compound  symmetry  system  functional  remark  result
orthorhombic Pd$_3$Se$_2$  Cmcm  selenium-site chlorine (8-fold site), 1 in 12  optB86b-vdW  -  density of states within about 0.4 eV of the Fermi energy 0.602 states/eV per atom
tetragonal RbCaF$_3$(101)  P4/mbm  14.5 Å film  r2SCAN meta-GGA  -  E$_{vac}$ − E$_{CBM}$ 1.51 eV
monoclinic Au$_8$Ag$_3$  C2/m  -  EAM (force field)  -  wavenumber of the lowest-lying optical phonon at the Brillouin zone centre (negative if imaginary) 40.00 1/cm
tetragonal Zn$_4$S$_3$Te  I-42m  -  DFT (PBEsol)  -  elastic Debye temperature θ$_D$ 308.3 K
rhombohedral Mn$_4$Co$_3$  R-3  neutral manganese-on-cobalt antisite defect, 28-atom cell  r2SCAN meta-GGA  -  mean outward displacement of first-shell atoms from the defect site 0.079 Å; maximum change in position of a host atom 0.106 Å
monoclinic MgCd$_3$Sn$_2$O$_8$  Pm  -  r2SCAN meta-GGA  -  volume 12.2 A^3/atom
monoclinic InAl$_3$B$_4$As$_8$  Cm  -  DFT-LDA  -  density of states within about 0.4 eV of the Fermi energy 0.094 states/eV per atom
monoclinic LiMnF$_4$(010)  P2$_1$/c  11.6 Å film  HSE06 hybrid DFT  -  avg. NN distance r$_{NN}$ 1.852 Å; film thickness (nucleus to nucleus) 11.46 Å; minimum atomic pair distance r$_{min}$ 1.809 Å
Sr$_2$AuBi  -  slab model of the (110) surface, about 8 Å thick  HSE12s+SOC  -  workfunction 2.94 eV
tetragonal Mn$_2$Ge(100)  I4/mmm  8.8 Å film  DFT (PBEsol)  -  workfunction 4.35 eV
tetragonal Ru$_3$CoAl$_4$  P4/mmm  neutral ruthenium monovacancy (8-fold site), 32-atom cell  DFT (PBEsol)  -  density of states within about 0.4 eV of the Fermi energy 0.669 states/eV per atom
Sb6S3Se2Te4  Cm  sheet, 1 layer  r2SCAN+D3(BJ)  doubtful  E$_{vac}$ − E$_{CBM}$ 4.34 eV